Calculated properties

Task: estimate the r²SCAN+rVV10 result for the reaction O-H* + O-VCl3* → (O)2VCl2* + HCl (later ligand exchange; following O-H* + VCl4 → O-VCl3* + HCl; the grafted V is bonded to one O and one OH of the surface) on amorphous SiO2 with 4.1 OH per nm² (1.45 nm² cell) (remark: this method missed its lab check on barriers; one patch of a glass that a learned potential made).
Answer: activation barrier 0.87 eV and reverse barrier (from the adsorbed products) 0.44 eV